Simulation summary

Q: What does HSE06+D3(BJ) give for a phosphorus atom occupying a sulfur lattice site (site 3 of 5) in trigonal NbW3S5Te3 (P3m1) (1 in every 15 substituted) (remark: doubtful)?
A: The N(E) within ~0.4 eV of EF is 0.328 states/eV per atom.

Task: estimate the HSE06 hybrid DFT result for the (100) surface of Ir8Rh (I4/mmm) (12.2 Å film) (remark: doubtful: it includes the strain energy of another functional's geometry).
Answer: surface energy γ 3.41 J/m2

Q: What does DD-r2SCANH give for a neutral vacancy on the rubidium sublattice in monoclinic RbGeBr2I (P2_1/m) (cell size N_atoms = 30)?
A: The calculated widest DOS gap near the Fermi level EF is 2.095 eV, the calculated gap between the highest occupied and lowest unoccupied levels is 1.997 eV, the net spin magnetisation per cell is 1 μB and the largest atomic spin magnetic moment is 0.172 μB.

Task: estimate the PET-MAD-S 1.6 (machine-learned potential) result for a scandium atom occupying a hafnium lattice site in orthorhombic Hf2TaNbGe2 (Immm) (1 in every 10 substituted).
Answer: substitution energy E_sub -0.13 eV